[r2SCAN meta-GGA] amorphous In-Ga-Zn-O (In:Ga:Zn = 4:1:1), O atom (bonded to 2 In and 1 Ga at 1.92 to 2.07 Å), melt-quench model no. 4, without defects (remark: such values missed their lab check; a learned potential made the glass): quadrupole coupling C_Q of ¹⁷O = 4.44 MHz, field-gradient asymmetry η = 0.51